Calculated properties

rev-vdW-DF2//r2SCAN+rVV10 gives the reaction O-HfCl3* + H2O + H2O → O-HfCl2(OH)* + HCl + H2O (co-reactant's ligand exchange; following O-H* + HfCl4 → O-HfCl3* + HCl; the grafted Hf is bonded to one O and one OH of the surface) on α-cristobalite SiO₂(101) surface with a single-silanol density of 4.9 nm⁻² (1.63 nm² cell) (remark: r2SCAN+rVV10 missed its lab check on barriers; a lower path may exist; the saddle may be that of another motion) a forward reaction barrier from the adsorbed state of 1.25 eV, an ETS relative to separated reactants of -0.47 eV, a reverse activation barrier measured from the adsorbed final state of 0.11 eV and an overall energy barrier including desorption (largest rise from any state to a later one) of 1.93 eV.
optB88-vdW//r2SCAN+rVV10 gives the reaction Si-H* + HfCp2Cl2 → Si-Cl* + HfH(C5H5)2Cl (HfCp2Cl2 = dichlorobis(cyclopentadienyl)hafnium) on Si(100)-2×1:H, with a single H on every dimer atom (1.18 nm² cell) (remark: r2SCAN+rVV10 missed its lab check on barriers) a transition-state energy relative to the adsorbed state of 1.31 eV and an ETS relative to the separated reactants of 0.57 eV.